According to PBEsol, a neutral vacant Ni site (Va_Ni) (12-fold site) in SrNi6P2 [P4/mmm, No. 123] (36-atom host supercell, chemical potentials taken from the elemental phases) has a formation enthalpy of 1.25 eV.